Computed values

r2SCAN on r2SCAN+rVV10 geometries gives an isolated slab with 2 metal-atom layers built from bulk ferroelectric Pca21 Hf0.5Zr0.5O2 in the (001) orientation (polar c axis, layer-by-layer Hf/Zr ordering, 2 adsorbed H2O per face per 26 Å² surface unit cell) (remark: not checked against measurements; includes the effect of the field from its faces' net charge; it may have no barrier to the lower form; only metastable) a surface excess energy per unit area relative to the parent crystal and gaseous H2O at 0 K, averaged over both sides of -0.097 J m-2 and an energy with respect to the bulk monoclinic (P21/c) phase and isolated H2O at 0 K of -24.4 meV per cation. r2SCAN on r2SCAN+rVV10 geometries predicts that an isolated slab with 12 metal-atom layers built from bulk ferroelectric Pca21 HfO2 in the (101) orientation (polar axis ∥ c, adsorbate-free) (remark: not checked against measurements; includes the effect of the field from its faces' net charge; it may have no barrier to the lower form; only metastable) has a slab energy in excess of the bulk crystal divided by the total area of both surfaces of 2.233 J m-2 and an excess energy over the monoclinic bulk crystal (space group P21/c) of 484.4 meV per cation. PBEsol in Quantum ESPRESSO on r2SCAN+rVV10 geometries predicts that an isolated slab with 6 metal-atom layers built from bulk ferroelectric Pca21 ZrO2 in the (101) orientation (polar axis ∥ c, adsorbate-free) (remark: not checked against measurements; includes the effect of the field from its faces' net charge; it may have no barrier to the lower form; only metastable) has a slab energy in excess of the bulk crystal divided by the total area of both surfaces of 1.714 J m-2. r2SCAN on r2SCAN+rVV10 geometries predicts that an isolated AlN(0001) slab of 6 cation planes built from the P6_3mc wurtzite phase (2×2 surface unit cell (33 Å²) with 4 each of OH⁻ and H⁺ adsorbed on the positive and negative sides, respectively) (remark: not checked against measurements; unsure, as the film's gap is nearly or fully closed in r2SCAN+rVV10; includes the effect of the field from its faces' net charge) has a surface excess energy per unit area relative to the parent crystal and gaseous H2O at 0 K, averaged over both sides of -0.291 J m-2, a formation energy from bulk wurtzite (P63mc) and free H2O molecules at 0 K of -50.5 meV per cation and a H2O uptake energy of the bare film, normalised to the number of charge pairs placed on its faces (negative if favourable) of -4.287 eV.